Simulation summary

Crystal	Space group	System	Theory	Remark	Result
hydroxylated α-Al2O3(0001) with a bridging OH density of 15.3 nm⁻²	-	band of the antisymmetric Mo-F stretch of F bonded to Mo (mixed with the Mo-O stretch of OH bonded to Mo; bend of OH bonded to two Al; the higher in wavenumber of 2 such; one mode per cell) at the reacting site after the step O-MoF5* + H2O → O-MoF4(OH)* + HF (earlier: MoF6 binds at O-H and loses F as HF), lateral cell size 1.4 nm²	r²SCAN+rVV10	such values missed their lab check in r2SCAN+rVV10; the product may have lower forms; less sure, as it couples to atoms that were held	harmonic wavenumber 670 cm-1; harmonic wavenumber ν̃ of the deuterated analogue (D instead of H) 660 cm-1
SiH3SiHSiH3 on the Ni/Si-terminated NiSi(111) surface at an initial Si adatom coverage of 2.6 nm⁻²	-	simulation cell of 1.16 nm² in the surface plane	rev-vdW-DF2	-	net atoms-in-molecules (AIM) charge of the adsorbate 0.08 e; ΔΦ (after minus before adsorption) -0.13 eV; ω_max of the adsorbate (harmonic) 2155 cm-1
wurtzite AlN with Li on 12.5% of the cation sites and P on 12.5% of the cation sites	-	stress-free, one quasi-random Al36Li6P6N48 cell	DFT-LDA	-	static dielectric tensor component ε11 = ε22 at constant strain (3 ∥ c) 9.83; ε33^S (static) 11.75
reaction of H2SO4 with Si(OSiH3)2F–OSiH3 (model compound for SiO2) that cleaves the Si–O linkage in aqueous solution	-	reactants plus 3 explicit H2O, preformed etchant complex conc. 1 M, associative mechanism	PBE0-D3(BJ)/SMD//B3LYP-D4	this method missed its lab check; the change with temperature is unreliable	log10 of the reaction rate per bond in 1/s from the Eyring equation at 80 °C with the preassociated etchant complex at 1 M -0.5; log10 of the reaction rate per bond in 1/s from the Eyring equation at 160 °C with the preassociated etchant complex at 1 M 0.0
single In atom on freestanding pristine monolayer GaSe	-	-	rev-vdW-DF2 on r²SCAN+rVV10 geometries	not checked against measurements	penetration barrier through the sheet from the landing site 2.37 eV
bare MgO(100)	-	Cl atom (bonded to Si, and to Mg of the surface; one of 4 alike) of intact adsorbed SiCl4, coverage 0.71 per nm²	r²SCAN ΔSCF on r²SCAN+rVV10 geometries	not checked against measurements; a bond of the surface opens	chemical shift ΔEb of the chlorine 2p3/2 binding energy relative to chlorine bonded to silicon in SiCl4 vapour -2.84 eV; initial-state part of BE(Cl 2p3/2) − BE(2p3/2 of Si-bonded Cl in SiCl4 gas) -1.64 eV; screening contribution to the Cl 2p3/2 binding energy shift with respect to Cl bound to Si in gaseous SiCl4 -1.20 eV
bixbyite In2O3	Ia-3	vanadium (V, which isn't a vacancy) on In's site, on the In site with 6 O neighbours at a mean 2.19 Å, net spin 1 μB at charge +1 and 2 μB at charge 0	r2SCAN meta-GGA	one charge would lose its carrier to a band; from an extrapolated curve; such barriers missed their lab check, and real ones can be far lower	ΔEb for e⁻ capture (Marcus), initial charge state +1 0.37 eV
the reactant complex of the gas-phase reaction Al(CH3CH(CH3)O)(CH3)2 + cyclo[OSiH2OSiH2OSiH2OSiH2] → Al(OSiH2OSiH2OSiH2OSiH2CH3)(CH3CH(CH3)O)(CH3)	-	singlet; second reactant: a molecular model of a siloxane ring of four Si; surface modeled: silica	ωB97X-D3(BJ)	-	entropy change from the isolated reactants at 298 K and 1 bar -217.6 J/(mol K); d(O–Si) of the additional bond between the reactants 1.91 Å; MBO of the extra O–Si bond between the two reactants 0.56; Hirshfeld charge of the first reactant fragment 0.06 e
silicon (100) surface in the 2×1 reconstruction with one chlorine atom bonded to each dimer atom	-	surface Si atom (bonded to Cl and 2 Si, and to C of the adsorbate; 1.8 Å below the adsorbate-free surface's top heavy atom) beside reacted MeCHO (inserted into a surface Si-Si bond), adsorbate coverage of 0.85 per nm²	HSE06 ΔSCF on r²SCAN+rVV10 geometries	other products may be lower	BE(Si 2p3/2) relative to E_vac of the surface prior to adsorption (single-line experimental calibration) 105.91 eV; EB(Si 2p3/2) − EB(substrate Si 2p3/2) 0.84 eV
Ir(111) with its terrace covered by 3.9 F per nm²	-	etch step *IrF + *F → IrF2(g) (the Ir is an adatom, and takes F from the terrace), lateral cell area of 1.02 nm²	rev-vdW-DF2//r²SCAN+rVV10	not checked against measurements; a higher saddle may lie on the way; its electronic state is in doubt; the open-shell product is less sure	overall activation energy with desorption included, taken as the largest climb from any state to a later one 4.39 eV
bare (110) face of NiAl	-	Ni atom (in C3NiO3; bonded to 3 C, and to 2 Ni and Al of the surface) of reacted Ni(CO)4 (split into C3NiO3 (on Al and Ni) and CO (on Ni)), adsorbate coverage of 1.08 per nm²	r²SCAN on r²SCAN+rVV10 geometries	other products may be lower	ground-state q_Bader(Ni) 0.03 e; Bader charge of Ni with the core hole (hole charge included) 0.23 e; Bader electron gain ΔN of the adsorbate in response to core ionization (overestimates the transferred charge) 0.76
Ti-O bond-breaking step in the wet etch of Ti(OH)3-OSi(OH)3 (cluster model of Ti silicate) by aqueous HF with H3O⁺	-	explicit solvation by 3 extra waters, 1 molar etchant in preassociated form, bond from metal to entering group formed first	LC-ωPBE-D3(BJ)/SMD//B3LYP-D4	this method missed its lab check; in ωB97M-V/SMD it lies below a neighboring minimum, so is no barrier from that side; includes the metal's uptake of water; the metal may hold too few waters; forms with a further bridge, which can be much lower, were left out	Gibbs free energy of the first transition state (Ti-F bond formation and H transfer) relative to the separated reactants at 25 °C -4.6 kJ/mol